First-principles data

crystal & space group & system & method & remark & result & experiment \\
\hline
Zn2GeO4 & #121 & - & r2SCAN meta-GGA & - & ρ 4.850 g/cm3; mean nearest-neighbour distance 1.817 Å; unit-cell edge length a 4.744 Å; c-axis lattice parameter 8.137 Å; average distance from the Ge site to its 4 nearest neighbors 1.756 Å & Zn2GeO4 (R-3): density 4.823 g/cm³ \\
Y6InBiC2 & Fm-3m & - & r2SCAN meta-GGA & - & ρ 6.184 g/cm3; mean nearest-neighbour distance 2.658 Å; unit-cell edge length a 9.818 Å; mean C–neighbor distance (6 nearest neighbors) 2.455 Å & - \\
Ba3CdO4 & #65 & - & r2SCAN+D3(BJ) & - & formation energy per atom -2.34 eV/atom & - \\
B2 MgLa & Pm-3m & - & AM05 & - & near-Fermi-level density of states (DOS, window half-width ≈ 0.2 eV) 1.022 states/eV per atom; average electron speed at the Fermi level 3.650 10⁵ m/s; isotropically averaged Drude plasma energy 3.733 eV; product of resistivity and electron mean free path, averaged over directions 14.79 10⁻¹⁶ Ω m² & - \\
AgCuAl4 & P4/mcc & - & PET-MAD-S 1.6 (machine-learned potential) & without LO-TO splitting & top zone-centre optical mode 320 cm^-1 & - \\
SrSbBiO6 & P312 & - & DFT (PBEsol) & - & total (electronic + ionic) dielectric constant 10.7 & - \\
ZnTa2O6 & #44 & - & DFT (PBEsol) & - & directionally averaged hole effective mass (harmonic mean) 1.553 mₑ; Voigt–Reuss–Hill shear modulus 80.35 GPa; E_Hill 210.6 GPa; Poisson's ratio (Hill) 0.310; longitudinal acoustic velocity (polycrystalline average) 6.031 km/s & - \\
LaZn3In & I4mm & - & r2SCAN meta-GGA & without LO-TO splitting & top zone-centre optical mode 185 cm^-1 & - \\
MgGa2 & Fd-3m & - & PBEsol+SOC & - & near-Fermi-level density of states (DOS, window half-width ≈ 0.2 eV) 0.374 states/eV per atom & - \\
Cd3Hg2S2Te3 & #44 & - & DFT (PBEsol) & - & lowest q = 0 optical phonon frequency ν_opt (minus sign if imaginary) 21.53 cm^-1 & - \\
Cu2HgSnSeTe3 & #8 & - & DFT (PBEsol) & - & mean atomic volume 28.1 Å³/atom & - \\
HfPb2GeO8 & Immm & - & r2SCAN meta-GGA & - & lowest q = 0 optical phonon frequency ν_opt (minus sign if imaginary) 54.09 cm^-1; lattice thermal conductivity (κxx + κyy + κzz)/3 at 300 K 9.410 W/m·K; direction-averaged lattice contribution to the thermal conductivity at 300 K with every element isotopically pure 9.442 W/m·K & - \\
NiAu4Cu & #123 & - & EAM (force field) & - & mean atomic volume 15.2 Å³/atom & - \\
Ga3Al2P3As2 & #44 & using the In3Al2P3As2 cell parameters & MACE-MPA-0 (machine-learned potential) & without LO-TO splitting & top zone-centre optical mode 357 cm^-1 & - \\
Na2Pt2P2SO7 & #8 & - & WC & - & calculated bandgap energy 1.75 eV & - \\
LiRuF6 & #149 & +2% biaxial strain parallel to (11-20) & r2SCAN meta-GGA & - & largest local magnetic moment (spin contribution) 1.834 μ_B; total energy per atom referenced to zero strain 1.989 meV/atom; ⟨σ∥⟩ (tension positive) 1.297 GPa & - \\
Cs2SiAsP & #46 & - & r2SCAN meta-GGA & - & mean atomic volume 34.8 Å³/atom & - \\
HfRh2Pt & #123 & using the HfRh2Ni cell parameters & DFT-LDA & - & calculated bandgap energy 0.00 eV & - \\
Ta3Ru & #223 & - & r2SCAN meta-GGA & - & electron-phonon resistivity at 300 K 22.9 μΩ-cm & - \\
Ca3SnPb2Te6 & C2/m & - & PET-OMat-S (machine-learned potential) & - & Voigt–Reuss–Hill shear modulus 21.66 GPa; E_Hill 55.06 GPa; highest Gamma-point phonon wavenumber of the calculated cell 150.4 cm^-1; energy of mixing ΔE_mix (reference states: CaSnTe2 and CaPbTe2, both in space group P4/mmm) -0.617 meV/atom; Poisson's ratio (Hill) 0.271; longitudinal acoustic velocity (polycrystalline average) 3.443 km/s & - \\
YScCu2 & #123 & - & HSEsol & without LO-TO splitting & top zone-centre optical mode 215 cm^-1 & - \\
MgCu2Sn & P4/mmm & - & DFT-LDA & doubtful & average electron speed at the Fermi level 10.44 10⁵ m/s & - \\
Ag2CdSnS4 & #6 & uniaxially strained by +3% along [100] & DFT (PBEsol) & - & lowest q = 0 optical phonon frequency ν_opt (minus sign if imaginary) 28.10 cm^-1 & - \\
Mg3NCl2I & Pm & - & MACE-MPA-0 (machine-learned potential) & - & lowest q = 0 optical phonon frequency ν_opt (minus sign if imaginary) 61.30 cm^-1 & - \\